Simulation summary

We ran DFT-r2SCAN on ordered Ga0.6Al1.4Se3 (#8) and found that its cell volume per atom is 43 Å³ per atom.

We ran DFT-HSE06 on Ca2ZnSiTe (#194) and found that its cell volume per atom is 26 Å³ per atom.

We ran isotropic Eliashberg theory in r²SCAN on Zr2GaN (#194) and found that its Tc (iso. Eliashberg, r2SCAN, incl. any SOC correction) is 0.8 K.

We ran DFT-r2SCAN on the (201) surface of AlBO3 (C2/c) and found that its surface energy γ is 1.1 J/m².

We ran r²SCAN+rVV10 on Ag3SnGe3SiP6(11-2) surface (#8) (remark: may be polar) and found that its surface energy γ is 1.1 J/m².

When CdGe8Se2 (#164) is calculated with DFT-HSE06, the computed smallest direct gap is 0.53 eV and the computed Eg (with SOC) is 0.31 eV.

We ran r²SCAN+rVV10 on Ti2NbO (#65) and found that its magnetic moment is 0.0 Bohr magnetons per atom.

We ran DFT-r2SCAN on CaZn9Al2 (I41/amd) and found that its magnetic moment is 0.0 Bohr magnetons per atom.